Within LDA, CdMg$_{10}$Pb (P$\bar{6}$2m) is found to have a density of states within about 0.4 eV of the Fermi level of 0.380 states/eV per atom.

Within LDA, CuRh2O4 (Fd-3m) (remark: doubtful) is found to have a density of states within about 0.4 eV of the Fermi level of 0.663 states/eV per atom and a spin polarisation near the Fermi level of -12.35 %.

monoclinic Cr$_{5}$Te$_{8}$ was studied in GGA-PBEsol, where its density of states within about 0.4 eV of the Fermi level equals 0.419 states/eV per atom, its spin polarisation near the Fermi level equals 58.42 % and its largest spin moment on one atom equals 2.884 μB.

Bi substituting for Ti in rock-salt TiN (Fm-3m) (1 in 16) was studied in LDA, where its density of states within about 0.4 eV of the Fermi level equals 0.374 states/eV per atom.

Within r²SCAN, a neutral Ni-on-Cu antisite defect ($\mathrm{Ni_{Cu}}$) in L11 CuNi (32 atoms per supercell) (remark: doubtful) is found to have a density of states within about 0.4 eV of the Fermi level of 0.816 states/eV per atom.

Within r²SCAN, Mn substituting for Ni ($\mathrm{Mn_{Ni}}$) (site 2 of 2) in NiTh (Pnma) (on 1 of 16 sublattice sites) is found to have a density of states within about 0.4 eV of the Fermi level of 0.836 states/eV per atom.

Within rev-vdW-DF2, Cd substituting for Al ($\mathrm{Cd_{Al}}$) (site 2 of 2) in ordered Al$_{0.75}$In$_{0.25}$ (I4/mmm) (on 1 of 24 sublattice sites) is found to have a density of states within about 0.4 eV of the Fermi level of 0.434 states/eV per atom.

Within vdW-DF-cx, substitutional Pb ($\mathrm{Pb_{Si}}$) in beta-tin silicon (on 1 of 32 sublattice sites) is found to have a density of states within about 0.4 eV of the Fermi level of 0.353 states/eV per atom.